Calculated properties

clean (111) surface of iridium, surface Ir atom (bonded to 9 Ir, and to W of the adsorbate; level with the adsorbate-free surface's top heavy atom) beside intact adsorbed WOCl4, adsorbate coverage of 0.98 per nm² / RPBE ΔSCF on r²SCAN+rVV10 geometries (remark: its lab check passed, but had no case like this; partly dissociated, with a bond stretched by over 18%; at best metastable, as a reacted form is lower) / Ir 4f7/2 BE (vs. E_F, one-point calibration to experiment): 60.54 eV / Ir 4f7/2 binding energy shift relative to the substrate peak: -0.27 eV